ScCuSeTe (#160) | PBEsol | K0 57 GPa
Ni4PtSr (#187) | SevenNet-l3i5 (machine-learned potential) | K0 126 GPa
Al2PtCo (#146) | SevenNet-l3i5 (machine-learned potential) | K0 174 GPa
TeAsCl (P3m1) | PET-MAD-S 1.6+D3(BJ) (machine-learned potential) | K0 28 GPa
In2PdRh (#123), started as P4/mmm (form 1) | r²SCAN | K0 151 GPa
Na2ScPSe2S2 (P2/m) | PET-MAD-S 1.6 (machine-learned potential) | K0 50 GPa
Y4InGaN2 (P-6m2) | PET-OMat-S (machine-learned potential) | K0 83 GPa
CuAu3 (#139) | PBEsol | K0 173 GPa
K2HgSe2 (C2/m) | PBEsol | K0 11 GPa
Co2PtAl3 (P4/mmm) | r²SCAN | K0 202 GPa
NiZr8 (#139) | EAM (force field) (remark: doubtful: it relaxed to a cell whose proportions differ from the given one's by over 8%) | K0 106 GPa
AlAgRu3Ta3 (#25) | r²SCAN | K0 220 GPa
YI3O9 (#14) | CHGNet 0.3.0 (machine-learned potential) | K0 16 GPa
Bi6TeO12 (R-3) | PBEsol | K0 103 GPa
Zn3HgS2Se2 (#25) | PBEsol | K0 67 GPa
YCsS2 (#194) | r²SCAN | K0 45 GPa
Zn5FeZr6 (#71) | PBEsol | K0 122 GPa
MgCdSe2 (I-42d) | PBEsol | K0 50 GPa
Al3CoSc3Ge2 (#189) | PBEsol | K0 110 GPa
Os6WNb (#164) | PET-OMat-S (machine-learned potential) | K0 317 GPa
CuPr2N3 (#71) | SevenNet-0 (machine-learned potential) | K0 150 GPa
Al3CuSc2 (#156) | HSE06 | K0 84 GPa
La4PTe2Se (#10), on the lattice of La4PTe2S | MACE-MPA-0 (machine-learned potential) | K0 65 GPa
TiV4Mo (Cmmm) | PET-OMat-S (machine-learned potential) | K0 162 GPa
InZr2Hf (#123) | PBEsol | K0 108 GPa
InNbTiC (#164) | r²SCAN | K0 154 GPa
Fe2CoPt3 (Cmmm) | PET-OMat-S (machine-learned potential) | K0 173 GPa
CoGe (#191) | PBEsol | K0 181 GPa
YBi2S4I (#12) | PET-MAD-S 1.6 (machine-learned potential) (remark: doubtful: it relaxed to a cell whose proportions differ from the given one's by over 8%) | K0 28 GPa
Hg3BeS4 (R3m) | PET-OMAD-S (machine-learned potential) | K0 61 GPa
SrHOI (#12), on the lattice of SrHOBr | r²SCAN | K0 47 GPa
AlCu6Ti (#25) | PET-OMat-S (machine-learned potential) | K0 138 GPa